Ni11CuSn2Te2Se2 (P4mm), (001) surface by DFT-r2SCAN → γ_surf 0.23 J m-2
Mg4As2Te (P6_3/mmc, #194), H at an interstitial site (H_i) by r2SCAN, against HSE06's band edges → defect donor level below the conduction band edge 0.79 eV, ionisation energy of the defect's deepest level with respect to the closer band edge 0.72 eV, acceptor ionisation energy (E_A − E_V) 0.72 eV, formation energy of H_i⁺ at the VBM 1.16 eV
GaAsO3 (P-1, #2) by DFT-HSE06 → computed bandgap energy 4.90 eV
Cu4Mg3TeO8 (R-3m) by DFT-HSE06 → computed bandgap energy 1.28 eV
LiRh4In5(310) surface (P4/m, #83) by r2SCAN+rVV10 → γ_surf 1.31 J m-2
InBO3 (P-31c, #163) by DFT-HSE06 → computed E_g^dir 5.09 eV, bandgap calculated with spin–orbit coupling (SOC) 4.56 eV, volumetric mass density 5.47 g cm⁻³, signed distance to the hull of all other phases (positive above) 22 meV per atom; vs experiment: InBO3 (calcite type, R-3c): band gap = 5.3 eV (powder)
OsGe(110) surface (P2_13, #198) by DFT-r2SCAN → work function 5.14 eV
Cs2PtTe3 (Cmcm, #63) by r2SCAN+rVV10 → formation energy -0.86 eV/atom